First-principles data

| compound | space group | system | method | remark | result | lab value |
|---|---|---|---|---|---|---|
| elpasolite Cs2LiLaCl6 | - | +2.25% shear strain between [001] and [110] | DFT-r2SCAN | - | min. optical phonon freq. at Γ (imag. as negative) 21.93 cm-1; direction-averaged optical dielectric constant 2.777; mean long-wavelength refractive index 1.666 | - |
| TiO2-II | Pbcn, No. 60 | +0.5% biaxial strain in the (010) plane | GFN1-xTB (tight binding) | - | theoretical lowest direct bandgap 2.020 eV | unstrained TiO2 (anatase, I41/amd): smallest direct gap = 3.5 eV |
| PbSi3C2Ge2 | Pm, No. 6 | - | GFN1-xTB (tight binding) | without LO-TO splitting | highest phonon wavenumber at q = 0 (without LO–TO splitting) 761 cm-1 | - |
| AgInBi | Imm2 | +2% uniaxial strain along [010], other dimensions held | WC | - | N(E) within ~0.2 eV of E_F 0.427 states/eV per atom; mean carrier speed at the Fermi energy 9.269 10⁵ m/s | - |
| BiAlO3 | R3m, No. 160 | - | HSE06@PBE | - | theoretical lowest direct bandgap 3.967 eV | - |
| hexagonal CuSe | - | +2% uniaxial strain along [0001], other dimensions held | DFT-PBEsol | - | N(E) within ~0.4 eV of E_F 0.328 states/eV per atom; strain energy 3.125 meV atom⁻¹; uniaxial stress (tension positive) 2.605 GPa | - |
| ScBN2 | R-3m, No. 166 | - | SevenNet-0 (machine-learned potential) | - | min. optical phonon freq. at Γ (imag. as negative) -870.8 cm-1 | - |
| HfSnS4 | P-3m1, No. 164 | +1.6% biaxial strain in the (0001) plane | PBE+D3(BJ) | - | strain energy 5.379 meV atom⁻¹; average of the two in-plane principal stresses (tension taken as positive) 2.443 GPa | - |
| Ca2TiSnO6 | P4/mmm, No. 123 | - | PBE+U | doubtful | m_e* 0.75 m_0 | - |
| ZrTa2IrCo8 | Cm | - | PET-OMat-S (machine-learned potential) | - | modulus of rigidity (Hill average) 112.8 GPa; aggregate Young's modulus Y (VRH) 287.2 GPa | - |
| CaNi2GaSi | I4mm, No. 107 | - | DFT-PBE | - | N(E) within ~0.2 eV of E_F 0.627 states/eV per atom | - |
| MoSeTe | R3m, No. 160 | - | LDA (VWN) | - | m_e* 0.49 m_0 | - |
| ZnSnO2 | P4mm | at 1 GPa | HSE06@PBE | - | theoretical band gap E_g 1.92 eV | - |
| δ-TiN | - | +2.25% biaxial strain in the (001) plane | optB88-vdW | - | min. optical phonon freq. at Γ (imag. as negative) 442.6 cm-1 | - |
| Zn4Te2SSe | Amm2, No. 38 | - | DFT-PBEsol | - | d_max from Te to its first coordination shell 2.609 Å | - |
| GeHg2SnO5 | P3m1 | at 3 GPa | r2SCAN+D3(BJ) | - | N(E) within ~0.2 eV of E_F 0.159 states/eV per atom | - |
| Al4TeSe2S | R3m | - | PET-OMat-S+D3(BJ) (machine-learned potential) | - | incompressibility 28 GPa | - |
| ordered Ga0.5Al0.5P | P-4m2, No. 115 | at 1.5 GPa | DFT-r2SCAN | - | atomic volume 20.1 Å3/atom | - |
| cubic VN | - | - | DFT (LDA) | - | theoretical band gap E_g 0.00 eV | band gap = 0 eV (NaCl type, a metal, no gap) |
| Ni2CuIn3 | Cmmm | - | rSCAN | - | N(E) within ~0.2 eV of E_F 0.411 states/eV per atom | - |
| orthorhombic tridymite (SiO2) | C2221, No. 20 | +1.5% uniaxial strain along [010] | HSE06@PBE | - | theoretical band gap E_g 7.41 eV | unstrained SiO2 (phase not stated): band gap = 9.0 eV (300 K) |
| B2NP | Cmm2, No. 35 | at 4.5 GPa | PBE+D3 | - | theoretical band gap E_g 0.00 eV | - |
| ZrSeTe | - | two-dimensional crystal, -1.5% biaxial strain in its plane | vdW-DF-cx | - | theoretical band gap E_g 0.00 eV | - |
| ordered Mg0.5Zn0.5O | Cm, No. 8 | +4.5% uniaxial strain along [001] | rigid-ion Morse (force field) | - | strain energy 7.722 meV atom⁻¹; uniaxial stress (tension positive) 4.806 GPa | - |